Simulation summary

In the lab, SiO2 (P42/mnm) shows a formation enthalpy of -874.4 kJ/mol (stishovite, 298 K). Within r2SCAN, stishovite (SiO<sub>2</sub>) is found to have a formation energy of -2.88 eV per atom. Within r2SCAN+U+rVV10, Cl3 Fe1 O1 Zn1 (No. 115) is found to have a formation energy of -1.34 eV per atom.